First-principles data

Task: estimate the DFT-LDA result for K₃Na₃Bi₂ (space group P3m1, trigonal).
Answer: computed HOMO-LUMO gap 0.091 eV

Q: What does DFT (PBEsol) give for a neutral In-site vacancy (next to 12 Cu, 3 Hf and 1 In) in HfCu₈In₃ (space group P1, triclinic) (36 atoms/cell)?
A: The density of states within about 0.4 eV of the Fermi energy is 0.293 states/eV per atom.